RPBE on rescaled r2SCAN geometries gives the bound B–vacancy pair, with the vacancy on the Rh site, in RhAl (Pm-3m, no. 221) (8 Al and 6 Rh around B, counting Rh vacancy formation relative to pure Rh, B chemical potential set by its α-rhombohedral phase) (remark: not checked against measurements) an energy of solution ΔE_sol (ZPE not included) of 4.19 eV.
r2SCAN-D4/SMD//B3LYP-D4 with no outer waters and a literature proton hydration energy gives the aqueous half-reaction [Cu(C3H2O4)(H2O)3] + e⁻ ⇌ [Cu(C3H2O4)(H2O)2]⁻ + H2O (ligand, in any protonation state: malonate) (remark: the same calculation in ωB97M-V/SMD missed its lab check; the method's mean absolute error on like measurements is 0.26 V) a standard electrode potential vs SHE of -0.37 V.
HISS predicts that H interstitial in amorphous In-Ga-O (In:Ga = 1:5) (model 1 (180 atoms/cell), Fermi level at EC, reservoir ½H2) (remark: a learned potential made the glass; not checked against measurements) has a formation energy E^f[X^q] of the lowest-energy site, q = +1 of -0.12 eV and a formation energy of the charge -1 defect at its most stable site, with only hydrides counted in the -1 state of 0.12 eV.
LAK on r2SCAN geometries gives an In atom (neighbours O at 2.08, 2.12, 2.19, 2.28, 2.37 and 2.37 Å; nearest metal Zn at 3.13 Å; 2.61 Å from the defect) at interstitial H (charge +1; as a hydroxyl; nearest metals In at 2.6 Å, In at 2.6 Å, Zn at 2.8 Å, In at 2.8 Å and Zn at 3.0 Å) in low-density a-InGaZnO4 (ρ = 4.75 g/cm³) (remark: such values missed their lab check, which had only other elements; a learned potential made the glass) a C_Q (e²qQ/h) of ¹¹⁵In of -280 MHz and an EFG tensor asymmetry of 0.42.
r2SCAN+rVV10 gives an AbA BcB-stacked WSe2 bilayer at 0° twist (biaxial strain ε = -1%, site order: bottom to top, uppercase = anion) (remark: not checked against measurements) a vertical distance between the nearest atomic planes of adjacent layers of 3.305 Å, an electrostatic potential offset between vacuum plateaus (top minus bottom) of -43.7 mV, an interlayer C-mode frequency (rigid-layer approximation) of 13.5 1/cm, a layer-breathing mode (LBM) frequency for rigid layers of 24.2 1/cm, an EVB(K) − E_(VB−1)(K) of 49 meV and a difference in mean electrostatic potential at the atomic sites (upper layer minus lower) of -41.9 mV.
harmonic transition-state theory on optB88-vdW//rev-vdW-DF2 gives scission of SiClI2* into SiI2* and Cl* on the (011) face of IrSi terminated by Si (axes b < a < c) (remark: the same calculation in rev-vdW-DF2 missed its lab check on barriers; the saddle has no imaginary mode on a rigid slab) a 200 °C forward rate constant, log10(k/s⁻¹) of 11.4, a 300 °C forward rate constant, log10(k/s⁻¹) of 11.6, a 400 °C forward rate constant, log10(k/s⁻¹) of 11.8 and a log10 of the backward rate constant in site⁻¹ s⁻¹ at 300 °C and unit coverages of 5.9.
ωB97M-V//ωB97X-D3(BJ) gives the gas-phase DEA pathway of TaF5(OH2) with TaF5⁻ as the ionic fragment and H2O as the neutral fragment (remark: not checked against measurements) an Eth (thermochemical, 0 K) of -0.28 eV.
LDA predicts that titanium-doped HfO2, monoclinic P21/c polymorph, 6.25% cation-site doping (on a (111) polar-phase template at +3% epitaxial strain, in its own energetically favored orientation, one Hf30Ti2O64 quasirandom configuration) (remark: not checked against measurements) has an energy referenced to the polar Pca21 film of -54.0 meV per formula unit.
LAK predicts that Mn5Si3-type Zr5Si3 (P63/mcm, no. 193) (r2SCAN-relaxed structure) has a ρ₀λ product along a (constant mean free path approximation) of 32.9 ×10⁻¹⁶ Ω m², a resistivity–mean free path product for transport along c, constant-λ approximation of 18.6 ×10⁻¹⁶ Ω m² and a product of bulk resistivity and electron mean free path ρ0λ (constant λ, conductivity averaged over directions) of 26.2 ×10⁻¹⁶ Ω m².
optB88-vdW//rev-vdW-DF2 predicts that surface decomposition of CNH2* to CNH* + H* on the Al termination of RuAl(100) (remark: the same calculation in rev-vdW-DF2 missed its lab check) has an ETS − EIS, with the adsorbed reactant as initial state of 0.86 eV.
PBEsol on rescaled r2SCAN geometries predicts that a free-standing 0.78 nm diameter [100] nanowire of CoSi (P213) (20 atoms per repeat, as Co10Si10) (remark: functionals differ widely on its moments) has a max. site magnetic moment of 0.43 μ_B, an algebraically smallest magnetic moment on any atom (largest moment defined as positive) of -0.07 μ_B and a net magnetic moment per 20-atom cell (sum of atomic moments) of 0.85 μ_B.
rev-vdW-DF2 predicts that the transition state for diffusion of O into the Al-terminated θ-CuAl2(001) surface (the most weakly bound atom of an adsorbed layer of 9.6 O atoms/nm² (7 per cell), with the others left on the surface, between its most stable site up to 2.15 Å deep and that 2.15 to 5 Å deep) (remark: the layer reconstructs the surface, and other reconstructions may be lower; a whole plane shifted sideways, so it may depend on the slab's size) has a max. host atom displacement (combined effect of all O in the cell) of 1.32 Å and a lattice distortion energy of the host per cell, induced by all O atoms together of 2.50 eV.